smithsonite (ZnCO3) / HSE06 / theoretical direct gap E_g^dir: 6.82 eV
Rb2LiRhBr6 in P-3m1, no. 164 / HSE06 / theoretical direct gap E_g^dir: 2.89 eV
Ca6Ir2Ge in I4/mcm, no. 140 / r²SCAN / E_f: -0.41 eV/atom
Li4CaEuPb2 in P4/mmm, no. 123 / r²SCAN / shear modulus: 25.7 GPa / modulus of elasticity in tension: 61 GPa
MgFeP in P4/nmm, no. 129 / r2SCAN+rVV10 / E_f: -0.53 eV/atom
LiPbBr3 in Pnma, no. 62 / HSE06 / theoretical band gap: 3.97 eV
rock-salt LiBr / r2SCAN+U / net magnetization: 0.00 μB per atom
Cs3MnFeS4 in P1, no. 1 / PBE / lowest energy among non-FM spin configurations, referenced to FM: -557 meV per magnetic atom
ZrSnF6 in Fm-3m / r2SCAN+rVV10 / density ρ: 3.16 g/cm3 / energy relative to the most stable decomposition products: 125 meV/atom / atomisation energy per atom: 5.20 eV/atom; vs lab value: ZrSnF6 (phase not stated): density 4.21 g/cm³ (298 K)
Li4Ca(BO3)2 in Pnnm, no. 58 / r²SCAN / E_f: -2.63 eV/atom
InSeCl in P-3m1, no. 164 / HSE06 / theoretical direct gap E_g^dir: 2.40 eV
YAgS2 in I41md / r2SCAN+rVV10 / density ρ: 5.01 g/cm3 / energy relative to the most stable decomposition products: 20 meV/atom / atomisation energy per atom: 4.97 eV/atom
BeB6 in Fm-3m, no. 225 / PBE / E_f: 0.19 eV/atom; vs lab value: BeB6 (phase not stated): formation enthalpy -0.161 eV/atom (298 K)
Ti2Pt in I4/mcm / r²SCAN / net magnetization: 0.00 μB per atom
NaBa2NbO4(O2) in Amm2 / HSE06 / theoretical direct gap E_g^dir: 2.54 eV
CaLu2HfO6 in Pc, no. 7 / HSE06 / theoretical direct gap E_g^dir: 6.54 eV
Tl2TeBr2Cl4 in I4/m / HSE06 / theoretical band gap: 2.89 eV
V5Fe2B12 in Immm, no. 71 / PBE / density ρ: 5.52 g/cm3 / energy relative to the most stable decomposition products: 1 meV/atom / atomisation energy per atom: 6.56 eV/atom / DOS at E_F: 0.49 per eV per atom
CuBe in Pm-3m, no. 221 / r²SCAN / theoretical band gap: 0.00 eV
RbUSe2 in R-3m / PBE / cell volume per atom: 31.6 Å3/atom
UCuSb2 in P21/m, no. 11 / r²SCAN / cell volume per atom: 23.4 Å3/atom
SrAlPO in P63mc, no. 186 / HSE06 / theoretical band gap: 3.14 eV
Sc2HfPt5 in P4/mmm, no. 123 / PBE / E_f: -1.04 eV/atom
Cs2WO4 in Pnma, no. 62, spin-unpolarized / r2SCAN+U / cell volume per atom: 23.6 Å3/atom
Na2TiSb2O8 in C2/m / r2SCAN+rVV10 / shear modulus: 36 GPa / modulus of elasticity in tension: 95 GPa
AgZr3Te6 in R-3, no. 148 / r2SCAN+rVV10 / E_f: -0.92 eV/atom
CrP4 in C2/c, no. 15 / PBE / net magnetization: 0.00 μB per atom
Na4Al2Si4O12(O2) in Fmm2, no. 42 / r²SCAN / E_f: -2.68 eV/atom
Ba2YCu2CoO7 in Pmmm, no. 47 / r²SCAN / E_f: -2.15 eV/atom
PbF2 in Fm-3m / r²SCAN / E_f: -2.56 eV/atom; vs lab value: formation enthalpy -676.13 kJ/mol (beta)
scheelite-type KTcO4 in I41/a / HSE06 / theoretical band gap: 4.72 eV
AgMnCl3 in Pm-3m, no. 221 / r2SCAN+U+rVV10 / density ρ: 3.82 g/cm3 / energy relative to the most stable decomposition products: 256 meV/atom